Computed values

Crystal, Space group, Case, Functional, Remark, Result
BaPdNiAl, R3m, -, HSE06 hybrid DFT, without LO-TO splitting, highest optical phonon frequency at Γ 290 cm-1
NiAsS4, C2/m, -, r²SCAN+rVV10, -, E_form -0.2 eV atom⁻¹
MgHg2ZnTe4, P-4m2, -, HISS, -, V/N 33 Å³/atom
Cu2MoZr3, P4/mmm, -, HSE06 hybrid DFT, doubtful: it includes the strain energy of another functional's geometry, E_form -0.1 eV atom⁻¹
AlNiMnTi, F-43m, -, PET-OMat-S (machine-learned potential), -, VRH shear modulus G 90.10 GPa; E_Hill 231.6 GPa; single-crystal elastic constant C11 293.1 GPa; single-crystal elastic constant C12 123.3 GPa; single-crystal elastic constant C44 93.74 GPa; Poisson's ratio (Voigt–Reuss–Hill average) 0.285
B4AsSb3, R3m, -, DFT (PBEsol), -, lowest Γ-point phonon frequency excluding acoustic modes (imaginary reported as negative) 75.69 cm-1
MgHgSn2P4, I-4, "+1.6% uniaxial strain along [001], other dimensions held", vdW-DF-cx, -, calculated bandgap 0.4 eV
Al2Mg3Se6, R3, -, r2SCAN meta-GGA, -, E_form -1.2 eV atom⁻¹